Calculated properties

With rMS-RPBEl, we obtain for the (110) surface of Zr2FeIn in P4/mmm (11.1 Å film) (remark: doubtful) a work function of 3.83 eV. Calculations on V substituting for Zr in ZrRh3Zn2 in P-3m1 (1 in 6) with r²SCAN+SOC yield an average DOS within approximately ±0.4 eV of the Fermi level of 0.371 states/eV per atom. Calculations on the Zr2CuSi4 (001) surface in Cmcm (9.2 Å film) with r2SCAN meta-GGA yield a specific surface energy of 1.86 J m⁻². With PET-OMat-S (machine-learned potential), we obtain for neutral interstitial aluminum (Al_i) in Ga7AlAs7Sb in R3m (48-atom cell, from the pure elements) a formation energy of 1.48 eV. With r2SCAN meta-GGA, we obtain for Cl substituting for Te (site 2 of 4) in Hg2ZnSTe2 in Cm (1 in 12) a cell length a of 14.69 angstrom, a unit-cell edge length b of 4.366 angstrom, a cell parameter along the c axis of 12.43 angstrom, a mean distance between the dopant and its 4 nearest neighbours of 2.979 angstrom and a volumetric strain based on volume per atom of -0.071 %. With HSE12, we obtain for the Mg2MnSe3 (100) surface in Imm2 (4.2 Å film) (remark: not the ground state) a calculated band gap of 3.70 eV. With HSE12, we obtain for beryllium substituting for iron (Be_Fe) in FeB in Cmcm (1 in 12) an average DOS within approximately ±0.4 eV of the Fermi level of 0.215 states/eV per atom, a spin polarization around the Fermi energy of -12.07 %, a total magnetization of the cell of 27.04 μB and a maximum site-projected spin moment of 2.827 μB. With r²SCAN+D3(BJ), we obtain for a sheet of Sn2S3Se in C2/m (2 layers) an electron affinity (EA) of 5.19 eV. Calculations on a sheet of PtSSe in C2/m (1 layer) with r2SCAN meta-GGA yield an E_vac − E_VBM of 6.20 eV. Calculations on a 2D slab of SiP in R-3m (2 layers) with mTASK yield an electron affinity (EA) of 3.59 eV. Calculations on LaYInGa in F-43m with MACE-MPA-0 (machine-learned potential) yield a minimum optical phonon frequency ω_min at the Γ point (imaginary modes negative) of 98.50 cm-1. Calculations on the MnAuCuAl (110) surface in F-43m (6.5 Å film) with MACE-MPA-0 (machine-learned potential) yield a specific surface energy of 1.13 J m⁻². Calculations on RuIrNi2Al4 in R-3m with DFT-LDA yield an average DOS within approximately ±0.4 eV of the Fermi level of 0.473 states/eV per atom. Calculations on La2RhSn4 in Amm2 with r²SCAN+SOC yield an average DOS within approximately ±0.2 eV of the Fermi level of 0.502 states/eV per atom. Calculations on the Ba2MgB2S6 (100) surface in C2/m (5.0 Å film) with HISS+SOC yield an electron affinity (EA) of 1.56 eV. With r2SCAN meta-GGA, we obtain for zirconium substituting for lanthanum (Zr_La) in MgLa2SnO6 in R-3 (1 in 6) a total magnetization of the cell of 1 μB and a maximum site-projected spin moment of 0.319 μB. Calculations on the MgLa2Al (110) surface in Fm-3m (8.1 Å film) with HSE12s (remark: doubtful) yield an average DOS within approximately ±0.2 eV of the Fermi level of 0.793 states/eV per atom. Calculations on NiVO4 in C2/c with BLYP (remark: doubtful: it includes the strain energy of another functional's geometry) yield a formation energy of -1.77 eV/atom. With rVV10, we obtain for a sheet of Hf2S3Se in Pm (2 layers) (remark: doubtful) an electron band mass of 0.44 m_e. Calculations on tin substituting for rhodium (Sn_Rh) in A15 Nb3Rh (1 in 8) with r²SCAN+SOC yield an energy of substitution of 0.75 eV. With vdW-DF, we obtain for the Li6S2Se (101) surface in I4/mmm (15.8 Å film) a calculated band gap of 3.71 eV. With HISS, we obtain for YRhGa in Pnma an average DOS within approximately ±0.4 eV of the Fermi level of 0.459 states/eV per atom. With HSE06 hybrid DFT, we obtain for the TiGeO4 (001) surface in P21/c (7.4 Å film) a calculated lowest direct band-gap energy E_dir of 3.541 eV. Calculations on a neutral vacancy on the titanium sublattice (V_Ti) (8-fold site) in Ti5Pt3 in P63/mcm (32-atom cell) with DFT (PBEsol) yield an average DOS within approximately ±0.4 eV of the Fermi level of 1.183 states/eV per atom. Calculations on Cl substituting for S (next to 1 Nb and 2 Ta) in TaNb2WS8 in Pmm2 (1 in 16) with HSE06+D3(BJ) yield an average DOS within approximately ±0.4 eV of the Fermi level of 0.296 states/eV per atom. Calculations on neutral antisite indium on the arsenic sublattice (In_As) (site 6 of 7) in In5Al2As7 in P1 (28-atom cell) with HLE16 (remark: doubtful: the moment doesn't fit the electron count, so bands are partly filled on this k-mesh) yield a calculated ε(lowest unoccupied) − ε(highest occupied) of 0.000 eV. Calculations on the AgCuNiSn (010) surface in P21/m (8.6 Å film) with vdW-DF2 (remark: doubtful: it includes the strain energy of another functional's geometry) yield a specific surface energy of 0.28 J m⁻². With LDA+U, we obtain for a 2D slab of FePd2O6 in P-31m (2 layers) a maximum site-projected spin moment of 1.992 μB. Calculations on a (0001) film of CoNi3Cu2 (about 12 Å thick) with DFT (PBEsol) yield a cell length a of 4.934 angstrom, an average nearest-neighbor distance ⟨d_NN⟩ of 2.446 angstrom and a vertical height h between the lowest and highest atoms of 10.18 angstrom. With HSE06 hybrid DFT, we obtain for the BaCrS2 (001) surface in P4/nmm (9.0 Å film) (remark: doubtful: it includes the strain energy of another functional's geometry) a specific surface energy of 0.38 J m⁻². With DFT (PBEsol), we obtain for TiCu5 in F-43m an average DOS within approximately ±0.4 eV of the Fermi level of 0.595 states/eV per atom, a Hill shear modulus of 69.68 GPa, an aggregate Young's modulus Y (VRH) of 182.8 GPa, an elastic tensor component C11 of 238.2 GPa, an elastic tensor component C12 of 123.1 GPa and an elastic tensor component C44 of 79.17 GPa. With PET-MAD-S 1.6 (machine-learned potential), we obtain for neutral antisite iridium on the zinc sublattice (Ir_Zn) in Ca2Ir4ZnGa3 in P-4m2 (40-atom cell, from the pure elements) a formation energy of 1.16 eV.